Within harmonic transition-state theory on r²SCAN+rVV10//rev-vdW-DF2, the surface reaction Hf(NH<sub>3</sub>)Br<sub>3</sub>(ads) → Hf(HBr)(NH<sub>2</sub>)Br<sub>2</sub>(ads) on HfN(100) with Hf/N termination (remark: the same calculation in rev-vdW-DF2 missed its lab check on barriers; a structure isn't fully relaxed; a bond is so stretched that an adsorbate may be little more than its pieces) is found to have a 300 °C reverse rate constant, log10(k/s⁻¹) of 6.4.